Computed values

a bilayer of PtSSe (S-Pt-Se from the bottom) on GaS sliding from AbbA BcA to AbbA CaB stacking (sites lettered from the bottom, anions in capitals, strained to a common lattice) was studied in r2SCAN+rVV10 (remark: not checked against measurements), where its lattice constant equals 3.591 Å, its biaxial strain of the GaS layer equals 0.40 %, its biaxial strain of the PtSSe (S-Pt-Se from the bottom) layer equals -0.44 %, its magnitude of the electrostatic potential step across a lone PtSSe layer on this lattice equals 0.737 V, its change in the electrostatic potential step (vacuum above minus below) equals 106.2 mV and its switchable 2D polarization (half the magnitude of the change in the vertical dipole per area) equals 0.470 pC/m.
an NbOI2-type monolayer of NbOI2 (at +1% biaxial strain, in a form with no polar shift, on the polar form's lattice) was studied in DFT (LDA) (remark: not checked against measurements), where its energy relative to the polar form equals 1.9 meV per 8-atom cell.
Hf on Zr's site next to Ti on Zr's site in monoclinic ZrO2 (space group P21/c) (charge -1, spin 1/2, about C1 symmetry, nucleus: O with 1 Ti at 2.03 Å and 2 Zr at 2.04 to 2.11 Å, 2.03 Å from the atom with the most spin) was studied in DD-PBE0 on HSE06 geometries, where its isotropic ¹⁷O hyperfine coupling a equals 4.36 MHz, its axial ¹⁷O hyperfine coupling b (A∥ = a + 2b) equals -1.77 MHz, its quadrupole coupling eQVzz/h of ¹⁷O equals -1.13 MHz and its net spin on the atom (in its Voronoi cell) equals 0.013 electrons.
N on O's site near the interface of amorphous Al2O3 on ZnO(11-20) (distance from interface 1 into the ZnO: 2.3 Å) was studied in HISS (remark: one site in one model; shallow levels aren't counted; a more oxidized form may be more stable), where its stable charge with the Fermi level at the VBM of ZnO equals 3 e and its stable charge with the Fermi level at the CBM of ZnO equals -1 e.
atomic Al adsorbed on Al-terminated θ-CuAl2(001) precovered with 8.2 F per nm² (1.83 nm² cell) was studied in rev-vdW-DF2 (remark: this method missed its lab check on clean surfaces; the surface itself rearranges; may include a further rebuilding of the surface; the clean surface's cell may differ in width), where its change in adsorption energy from the clean surface (positive if weaker) equals 0.41 eV.
A Ca–F defect pair (CaY–FO) in C-type yttrium(III) oxide (charge +1, spin 1/2, on the Y site with 6 O at a mean 2.28 Å, about C1 symmetry, nucleus: Y with 6 O at 2.16 to 2.55 Å, 2.55 Å from the atom with the most spin) was studied in r2SCAN on HSE06 geometries, where its net spin on the atom (in its Voronoi cell) equals -0.004 electrons.
A free-standing 0.63 nm thick (110) film of TaC (space group Fm-3m) (4 atomic layers) was studied in RPBE on rescaled r2SCAN geometries (remark: not checked against measurements), where its excess energy over the bulk crystal (0 K) equals 0.670 eV/atom and its excess energy per nominal surface area (0 K) equals 3.00 J/m².
Within TASK on r2SCAN+rVV10 geometries, a Pca2_1 Hf0.5Zr0.5O2(001) ferroelectric capacitor with Si-terminated MoSi2(001) electrodes under short-circuit boundary conditions (8 cation planes thick, ordered alloy, tetragonal MoSi2 strained to fit the film, abrupt single-domain model, polarization counted from cubic fluorite) (remark: the same calculation in r2SCAN+rVV10 missed its lab check; includes any change in the interface's bonding) is found to have a change in the electron barrier on polarization switching (pointing away from the electrode minus toward it) of -1.07 eV.
aqueous [Ce(H3SiO4)2(H2O)6]²⁺ (dodecahedral, singlet, ligand bound by 2 O, protonated at O ×6; ligand, in any protonation state: silicate) was studied in ωB97M-V/SMD//B3LYP-D4 with 12 explicit outer waters, where its total intrinsic atomic orbital charge on the outer waters equals 0.58 e.
Within RPBE, a 4-atom Pd cluster on Pt(111) (lowest form found, unreacted with the surface) (remark: the same calculation in r2SCAN+rVV10 missed its lab check) is found to have a binding energy per atom against isolated adatoms (positive if bound) of 0.11 eV, an energy to detach one atom as an isolated adatom of 0.17 eV, a binding energy per atom against free atoms (positive if bound) of 2.79 eV and an energy to split into adsorbed clusters of 2 and 2 atoms of 0.29 eV.
Within optB86b-vdW on r2SCAN geometries, W incorporated on the Hf sublattice (WHf) in HfB2 (hafnium diboride) (space group P6/mmm) (element-rich limits at μ_i = μ_i(pure element) or where a vacancy formation energy reaches zero, other compounds neglected) (remark: not checked against measurements; may not be converged with the cell's size) is found to have a solution energy (Hf-rich, W from bulk W) of 2.77 eV and a solution energy (B-rich, W from bulk W) of -0.35 eV.
Within TASK, interstitial O near the interface of amorphous HfO2 on amorphous In2O3 (2.4 Å into the amorphous HfO2 from interface 1, bonded to 1 Hf + 2 O at charge +2, bonded to 2 Hf + 2 In at charge -2) (remark: one site in one model; the glass itself may hold the carrier; the defect moves or rebonds away from this site; the same calculation in HSE06 missed its lab check) is found to have a transition level above valence band of amorphous In2O3 (+1/0) of 0.04 eV and a transition level above valence band of amorphous In2O3 (0/-2) of 0.67 eV.
Within r2SCAN+rVV10, a free-standing wurtzite (P6_3mc) GaN(0001) slab with 6 cation layers (2×2 lateral cell of 35 Å², positive face decorated with OH⁻ and negative face with H⁺, 4 per face per cell) (remark: not checked against measurements; the relaxation didn't fully converge; includes the effect of the field from its faces' net charge) is found to have an excess stress per face along the cell's 6.37 Å edge (positive if tensile) of 2.65 N/m, an excess stress per face perpendicular to the cell's 6.37 Å edge (positive if tensile) of 2.52 N/m and a magnitude of the shear excess stress per face along the cell's 6.37 Å edge of 0.01 N/m.
Ru(tmm)(CO)3* -> Ru(CO)3* + tmm* on Ru(10-15) with 11.8 H/nm² precoverage (1.69 nm² cell, tmm: trimethylenemethane) was studied in harmonic transition-state theory on optB88-vdW//rev-vdW-DF2 (remark: the same calculation in rev-vdW-DF2 missed its lab check on clean surfaces' barriers; may be too fast, as any rise to the separated fragments isn't counted), where its log10 of the reaction probability per collision from the gas (300 °C, if the layer doesn't block it) equals 0.0.
As incorporated on the O sublattice (AsO) in bixbyite indium sesquioxide (μ_tot(q = +5) = 0 μB, μ_tot(q = +4) = 1 μB, q = +5 in a metastable atomic configuration) was studied in hybrid DFT (HSE06) (remark: it has rearranged away from the named sites; one charge is never the lowest (negative U); an unsure charge correction; one vibration describes it poorly; such values missed their lab check), where its Huang Rhys factor (charge +5, from the geometry of charge +4) equals 43, its effective phonon energy (charge +5, along the +5/+4 configuration coordinate) equals 36 meV and its effective phonon energy (charge +4, along the +5/+4 configuration coordinate) equals 29 meV.
Within r2SCAN + T-matrix and Boltzmann transport, Au on Si's site in zinc-blende GeSi (space group F-43m) (ordered model, charge +1, no free-carrier scattering, 1e20 defects/cm³) (remark: this method missed its lab check on dopants that give free carriers; rough, as its electronic state depends on the k-points; the real, disordered material conducts heat much less well; sensitive to a small gap between the defect's levels) is found to have a lattice thermal conductivity at 300 K (free paths limited by boundaries to 20 nm) of 6.47 W/(m K), a lattice thermal conductivity at 300 K (free paths limited by boundaries to 100 nm) of 10.8 W/(m K) and a lattice thermal conductivity at 300 K (free paths limited by boundaries to 1000 nm) of 13.9 W/(m K).
Vacancy-mediated Ca diffusion in ZrN (zirconium(III) nitride) (space group Fm-3m) (substituting for Zr, as a complex with a vacant Zr site) was studied in PBEsol on r2SCAN geometries (remark: not checked against measurements; activation energies built on it missed their lab check), where its migration barrier (in all three dimensions) equals 4.62 eV and its top of the highest hop in which the guest moves (above the lowest guest-vacancy pair) equals 3.41 eV.
Within r2SCAN+rVV10, perovskite SrTiO3 with 2 Na for Sr and 2 Nb for Ti in 8 formula units (one quasi-random cell, stress-free, space group P1, pseudocubic axes a ≤ b ≤ c) (remark: not checked against measurements; functionals give different space groups) is found to have a lattice constant a of 3.903 Å, a lattice constant b of 3.905 Å, a lattice constant c of 3.912 Å, a volume per formula unit of 59.62 Å³, a mean bond angle at the anions that join octahedra of 167.3 degrees and a largest deviation of a cell angle from 90° of 0.1 degrees.
Within DFT (r2SCAN), Rh diffusing interstitially in Ti2N (dititanium nitride) (space group P4_2/mnm) (remark: not checked against measurements) is found to have a migration barrier (along [001]) of 0.38 eV, a migration barrier (in all three dimensions) of 2.25 eV and a solution energy at the highest saddle (against bulk Rh) of 3.94 eV.
Si diffusion along the Σ11 (113)[1-10] symmetric tilt grain boundary in fcc Ir was studied in RPBE (remark: the same calculation in r2SCAN missed its lab check), where its segregation energy from its most stable site in bulk Ir (negative if bound) equals -0.51 eV.
Within ωB97M-V//r2SCAN+rVV10 with a CCSD(T) cluster correction, the reaction O-V(NMe2)3* + H2O + H2O → O-V(NMe2)2(OH)* + HNMe2 + H2O (co-reactant's ligand exchange; following O-H* + V(NMe2)4 → O-V(NMe2)3* + HNMe2; the grafted V is bonded to one O of the surface) on α-cristobalite SiO2(101) with 4.9 single silanols per nm² (1.63 nm² cell) (remark: not checked against measurements; the reference surface isn't in its lowest form; the reference surface relaxed to a lower form) is found to have a co-adsorption energy of both molecules before reaction (negative if bound) of -0.51 eV, a reaction energy (from the separated reactants to the separated products) of 0.03 eV, a reaction energy (from the separated reactants to the adsorbed products, before desorption) of -1.12 eV and a desorption energy of both gaseous products of 1.15 eV.
The reaction CoCp(CO)2 → Co(C5H5)(CO)* + CO* (dissociative adsorption) on Au(111) surface, no adsorbates or surface termination groups (cell cross-section 1.16 nm² parallel to the surface) was studied in r2SCAN+rVV10, where its Co-C distance at the transition state (a bond that the reaction breaks) equals 2.66 Å and its lower bound on the transition state's imaginary frequency equals 130 cm-1.
A Ga–vacancy defect pair (GaMg–VO) in MgO (magnesium monoxide) (charge 0, spin 1/2, about C4v symmetry, nucleus: Ga with 5 O at 2.23 to 2.34 Å, part of the defect and with the most spin) was studied in r2SCAN on HSE06 geometries, where its quadrupole coupling eQVzz/h of ⁶⁹Ga equals -18.0 MHz and its net spin on the atom (in its Voronoi cell) equals 0.224 electrons.
An O atom (bonded to 1 In and 2 Ga; 3.26 Å from the defect) at an O vacancy holding one H (charge +1; as H on metal; the missing O was bonded to 1 In, 1 Ga and 2 Zn; nearest metals Zn at 1.9 Å, Zn at 2.0 Å, Ga at 2.4 Å, In at 2.4 Å and Zn at 2.9 Å) in a-In–Ga–Zn–O with cation ratio In:Ga:Zn = 1:3:6 was studied in DFT (r2SCAN) (remark: such values missed their lab check; a learned potential made the glass), where its quadrupole coupling C_Q of ¹⁷O equals 4.51 MHz and its field-gradient asymmetry η equals 0.50.